Simulation summary

HSE06 on r2SCAN geometries gives an In atom (bonded to 5 O; 3.57 Å from the defect) at an O vacancy (charge 0; the missing O was bonded to 2 In and 1 Ga; nearest metals Ga at 1.6 Å, In at 1.8 Å, In at 2.4 Å, Ga at 3.4 Å and In at 3.6 Å) in amorphous InGaZnO4 of low density (4.75 g/cm³) (remark: such values missed their lab check, which had only other elements; a learned potential made the glass) a ¹¹⁵In C_Q of 80 MHz.